RbFeO2 (rubidium ferrite) (#4) was studied in r2SCAN+U, by a search for non-collinear orders, where its net moment μ_net with unconstrained spin directions equals 0.00 μB per formula unit.